Computed values

* CdPPd5 [#123]: PBEsol ab-plane electron-phonon resistivity at 300 K 11.31 uOhm cm, 300 K lattice-scattering resistivity along c 9.504 uOhm cm, dimensionless electron–phonon coupling λ_el-ph 0.201, electron mean free path (EMFP) at 300 K 15.54 nm
* HfInRu2 [#123]: r2SCAN ab-plane electron-phonon resistivity at 300 K 13.30 uOhm cm, 300 K lattice-scattering resistivity along c 8.293 uOhm cm, dimensionless electron–phonon coupling λ_el-ph 0.214, electron mean free path (EMFP) at 300 K 12.30 nm
* Cu2Ge4VZr [#99], lattice parameters set to NbVCu2Ge4 values: r2SCAN ab-plane electron-phonon resistivity at 300 K 22.31 uOhm cm, 300 K lattice-scattering resistivity along c 59.05 uOhm cm, dimensionless electron–phonon coupling λ_el-ph 0.227, electron mean free path (EMFP) at 300 K 13.92 nm
* MgMoPd6 [#123]: r2SCAN ab-plane electron-phonon resistivity at 300 K 23.52 uOhm cm, 300 K lattice-scattering resistivity along c 120.0 uOhm cm, dimensionless electron–phonon coupling λ_el-ph 0.209, electron mean free path (EMFP) at 300 K 10.67 nm
* CuPd3Sc4 [#123]: r2SCAN ab-plane electron-phonon resistivity at 300 K 12.61 uOhm cm, 300 K lattice-scattering resistivity along c 28.88 uOhm cm, dimensionless electron–phonon coupling λ_el-ph 0.354, electron mean free path (EMFP) at 300 K 7.234 nm
* NSZr2 [#194]: r2SCAN ab-plane electron-phonon resistivity at 300 K 22.06 uOhm cm, 300 K lattice-scattering resistivity along c 59.49 uOhm cm, dimensionless electron–phonon coupling λ_el-ph 0.658, electron mean free path (EMFP) at 300 K 4.548 nm
* CInTaTi [#186], lattice parameters set to TiVInC values: r2SCAN ab-plane electron-phonon resistivity at 300 K 18.48 uOhm cm, 300 K lattice-scattering resistivity along c 18.38 uOhm cm, dimensionless electron–phonon coupling λ_el-ph 0.259, electron mean free path (EMFP) at 300 K 14.01 nm
* COTa2 [#156], lattice parameters set to Ta2CN values: PBEsol ab-plane electron-phonon resistivity at 300 K 54.76 uOhm cm, 300 K lattice-scattering resistivity along c 113.8 uOhm cm, dimensionless electron–phonon coupling λ_el-ph 0.398, electron mean free path (EMFP) at 300 K 7.712 nm
* CaVB4 [P6/mmm]: r2SCAN ab-plane electron-phonon resistivity at 300 K 18.05 uOhm cm, 300 K lattice-scattering resistivity along c 46.85 uOhm cm, dimensionless electron–phonon coupling λ_el-ph 0.444, electron mean free path (EMFP) at 300 K 6.089 nm
* AlSnZr6 [#187], lattice parameters set to MgZr6Sn values: r2SCAN ab-plane electron-phonon resistivity at 300 K 131.8 uOhm cm, 300 K lattice-scattering resistivity along c 43.37 uOhm cm, dimensionless electron–phonon coupling λ_el-ph 0.477, electron mean free path (EMFP) at 300 K 3.555 nm
* Ta3TiW2 [#123]: r2SCAN ab-plane electron-phonon resistivity at 300 K 23.63 uOhm cm, 300 K lattice-scattering resistivity along c 57.45 uOhm cm, dimensionless electron–phonon coupling λ_el-ph 1.022, electron mean free path (EMFP) at 300 K 3.120 nm
* Cu3Se2 [#155]: r2SCAN ab-plane electron-phonon resistivity at 300 K 126.4 uOhm cm, 300 K lattice-scattering resistivity along c 79.51 uOhm cm, dimensionless electron–phonon coupling λ_el-ph 0.652, electron mean free path (EMFP) at 300 K 1.639 nm